When Hf1 Mg1 Sn1 Zn1 (space group Pmmm, #47) is calculated with DFT-r2SCAN, the interband ε2 at 0.5 eV is 22, the interband ε2 at 0.75 eV is 19, the interband ε2 at 1 eV is 16, the interband ε2 at 1.25 eV is 18, the interband ε2 at 1.5 eV is 18 and the interband ε2 at 2 eV is 21. We ran DFT-r2SCAN on Mn1 Ni8 (space group I4/mmm, #139) and found that its interband ε2 at 3 eV is 14 and its interband ε2 at 5 eV is 4.7. We ran DFT-r2SCAN on Mg4Pt3 (space group R-3m) and found that its interband ε2 at 0.5 eV is 49, its interband ε2 at 0.75 eV is 52, its interband ε2 at 1 eV is 48, its interband ε2 at 1.25 eV is 39, its interband ε2 at 1.5 eV is 23 and its interband ε2 at 2 eV is 17. When VWRu (space group P4/nmm) is calculated with DFT-r2SCAN, the interband ε2 at 0.5 eV is 53, the interband ε2 at 0.75 eV is 70, the interband ε2 at 1 eV is 73, the interband ε2 at 1.25 eV is 60, the interband ε2 at 1.5 eV is 57 and the interband ε2 at 2 eV is 37. We ran DFT-r2SCAN on Au2 Li1 O4 Pd1 (space group C2/m, #12) and found that its interband ε2 at 0.5 eV is 7.3, its interband ε2 at 0.75 eV is 5.6, its interband ε2 at 1 eV is 6.4, its interband ε2 at 1.25 eV is 7.6, its interband ε2 at 1.5 eV is 5.4 and its interband ε2 at 2 eV is 7.1. When Y6PdSi2 (space group P-62m) is calculated with DFT-r2SCAN, the interband ε2 at 0.5 eV is 32, the interband ε2 at 0.75 eV is 38, the interband ε2 at 1 eV is 35, the interband ε2 at 1.25 eV is 26, the interband ε2 at 1.5 eV is 17 and the interband ε2 at 2 eV is 12. We ran DFT-r2SCAN on Co8 Mn1 (space group I4/mmm, #139) and found that its interband ε2 at 0.5 eV is 67, its interband ε2 at 0.75 eV is 40, its interband ε2 at 1 eV is 33, its interband ε2 at 1.25 eV is 25, its interband ε2 at 1.5 eV is 26 and its interband ε2 at 2 eV is 22. When Sr2RhSi (space group Amm2) is calculated with DFT-r2SCAN, the interband ε2 at 0.5 eV is 19, the interband ε2 at 0.75 eV is 11, the interband ε2 at 1 eV is 15, the interband ε2 at 1.25 eV is 21, the interband ε2 at 1.5 eV is 19 and the interband ε2 at 2 eV is 12. When Cu2 Pd6 Si1 (space group P4_2/mnm, #136) is calculated with DFT-r2SCAN, the interband ε2 at 0.5 eV is 105, the interband ε2 at 0.75 eV is 63, the interband ε2 at 1 eV is 42, the interband ε2 at 1.25 eV is 31, the interband ε2 at 1.5 eV is 24 and the interband ε2 at 2 eV is 18. When Co3 In1 Ti2 (space group P4/mmm, #123) is calculated with DFT-r2SCAN, the interband ε2 at 3 eV is 28 and the interband ε2 at 5 eV is 9.5. When Ti6GaAl (space group P-6m2) is calculated with DFT-r2SCAN, the interband ε2 at 0.5 eV is 90, the interband ε2 at 0.75 eV is 61, the interband ε2 at 1 eV is 46, the interband ε2 at 1.25 eV is 32, the interband ε2 at 1.5 eV is 25 and the interband ε2 at 2 eV is 26. When Fe1 Ga1 Mn1 Nb1 (space group F-43m, #216) is calculated with DFT-r2SCAN, the interband ε2 at 0.5 eV is 55, the interband ε2 at 0.75 eV is 44, the interband ε2 at 1 eV is 35, the interband ε2 at 1.25 eV is 25, the interband ε2 at 1.5 eV is 20 and the interband ε2 at 2 eV is 20. We ran DFT-r2SCAN on Al3 Ga2 Mg1 (space group C2/m, #12) and found that its interband ε2 at 0.5 eV is 216, its interband ε2 at 0.75 eV is 109, its interband ε2 at 1 eV is 76, its interband ε2 at 1.25 eV is 64, its interband ε2 at 1.5 eV is 53 and its interband ε2 at 2 eV is 25. When Al2 Zr3 (space group P4_2/mnm, #136) is calculated with DFT-r2SCAN, the interband ε2 at 0.5 eV is 78, the interband ε2 at 0.75 eV is 39, the interband ε2 at 1 eV is 28, the interband ε2 at 1.25 eV is 22, the interband ε2 at 1.5 eV is 16 and the interband ε2 at 2 eV is 13. When Cr8 Ta3 W1 (space group P3m1, #156) is calculated with DFT-r2SCAN, the interband ε2 at 3 eV is 26 and the interband ε2 at 5 eV is 15. We ran DFT-r2SCAN on Pt5 Ru1 (space group P4/mmm, #123) and found that its interband ε2 at 3 eV is 13 and its interband ε2 at 5 eV is 4.6. When N4 Nb1 Y2 Zr1 (space group P2/m, #10) is calculated with DFT-r2SCAN, the interband ε2 at 3 eV is 3.0 and the interband ε2 at 5 eV is 4.0. When Ru2 Si1 Ti1 (space group P4/mmm, #123) is calculated with DFT-r2SCAN, the interband ε2 at 0.5 eV is 1.2, the interband ε2 at 0.75 eV is 2.7, the interband ε2 at 1 eV is 12, the interband ε2 at 1.25 eV is 25, the interband ε2 at 1.5 eV is 24 and the interband ε2 at 2 eV is 22. We ran DFT-r2SCAN on Dy1 Ge2 Ru2 (space group I4/mmm, #139) and found that its interband ε2 at 0.5 eV is 30, its interband ε2 at 0.75 eV is 35, its interband ε2 at 1 eV is 18, its interband ε2 at 1.25 eV is 13, its interband ε2 at 1.5 eV is 10 and its interband ε2 at 2 eV is 16. We ran DFT-r2SCAN on Sc3 Sn4 (space group Cmcm, #63) and found that its interband ε2 at 0.5 eV is 42, its interband ε2 at 0.75 eV is 37, its interband ε2 at 1 eV is 40, its interband ε2 at 1.25 eV is 35, its interband ε2 at 1.5 eV is 27 and its interband ε2 at 2 eV is 19. When ZnPdRh2O6 (space group Cmmm) is calculated with DFT-r2SCAN, the interband ε2 at 0.5 eV is 22, the interband ε2 at 0.75 eV is 15, the interband ε2 at 1 eV is 7.1, the interband ε2 at 1.25 eV is 4.6, the interband ε2 at 1.5 eV is 3.2 and the interband ε2 at 2 eV is 2.8. We ran DFT-r2SCAN on Mo14 Nb1 Sc1 (space group Cmmm, #65) and found that its interband ε2 at 0.5 eV is 84, its interband ε2 at 0.75 eV is 52, its interband ε2 at 1 eV is 43, its interband ε2 at 1.25 eV is 38, its interband ε2 at 1.5 eV is 35 and its interband ε2 at 2 eV is 29. When Nb5 Si3 (space group I4/mcm, #140) is calculated with DFT-r2SCAN, the interband ε2 at 3 eV is 16 and the interband ε2 at 5 eV is 11. We ran DFT-r2SCAN on Au5 Mg1 Y4 (space group P4/mmm, #123) and found that its interband ε2 at 0.5 eV is 108, its interband ε2 at 0.75 eV is 48, its interband ε2 at 1 eV is 24, its interband ε2 at 1.25 eV is 16, its interband ε2 at 1.5 eV is 12 and its interband ε2 at 2 eV is 7.8. We ran DFT-r2SCAN on P1 Pd6 Sr2 (space group C2/m, #12) and found that its interband ε2 at 0.5 eV is 66, its interband ε2 at 0.75 eV is 33, its interband ε2 at 1 eV is 24, its interband ε2 at 1.25 eV is 20, its interband ε2 at 1.5 eV is 17 and its interband ε2 at 2 eV is 14. We ran DFT-r2SCAN on La3Ni2Ru2P4 (space group P-3m1) and found that its interband ε2 at 0.5 eV is 43, its interband ε2 at 0.75 eV is 26, its interband ε2 at 1 eV is 18, its interband ε2 at 1.25 eV is 16, its interband ε2 at 1.5 eV is 15 and its interband ε2 at 2 eV is 13. We ran DFT-r2SCAN on Ga5 Ni2 Sc5 (space group C2/m, #12) and found that its interband ε2 at 3 eV is 14 and its interband ε2 at 5 eV is 10. When Cu1 Ir2 Rh1 (space group C2/m, #12) is calculated with DFT-r2SCAN, the interband ε2 at 0.5 eV is 134, the interband ε2 at 0.75 eV is 130, the interband ε2 at 1 eV is 104, the interband ε2 at 1.25 eV is 81, the interband ε2 at 1.5 eV is 53 and the interband ε2 at 2 eV is 31. We ran DFT-r2SCAN on Ga2 Ge1 Sc1 (space group P4/mmm, #123) and found that its interband ε2 at 0.5 eV is 84, its interband ε2 at 0.75 eV is 81, its interband ε2 at 1 eV is 56, its interband ε2 at 1.25 eV is 35, its interband ε2 at 1.5 eV is 28 and its interband ε2 at 2 eV is 27. We ran DFT-r2SCAN on La4 Pd12 Sn1 (space group Im-3m, #229) and found that its interband ε2 at 0.5 eV is 36, its interband ε2 at 0.75 eV is 25, its interband ε2 at 1 eV is 29, its interband ε2 at 1.25 eV is 24, its interband ε2 at 1.5 eV is 17 and its interband ε2 at 2 eV is 16. We ran DFT-r2SCAN on Au7 Ba1 Pd5 (space group Imm2, #44) and found that its interband ε2 at 3 eV is 10 and its interband ε2 at 5 eV is 5.7. We ran DFT-r2SCAN on Mg2NiZn2 (space group C2/c) and found that its interband ε2 at 3 eV is 12 and its interband ε2 at 5 eV is 3.6.